Calculated properties

DFT-r2SCAN gives Pt on the Ta site (Pt_Ta) in Ta2AlC (space group #194) a local magnetic moment on Pt of 0 Bohr magnetons, a V_rel of 2.0 Å³, a shortest platinum-aluminum distance of 2.44 Å, a shortest platinum-carbon distance of 2.72 Å and a shortest platinum-tantalum distance of 3.12 Å.